Calculated properties

MACE-MPA-0 (machine-learned potential) run on thortveitite-type Mg₂As₂O₇(110) surface (C2/m, #12), 10.3 Å film (remark: doubtful: the cells may differ in a second way, such as a distortion that only some of them made, so their differences needn't come from the stated change) finished: surface formation energy = 0.4 J/m²
PBE run on hexagonal HfGa(11-20) surface (P-6m2, #187), 10.9 Å film finished: surface formation energy = 1.3 J/m²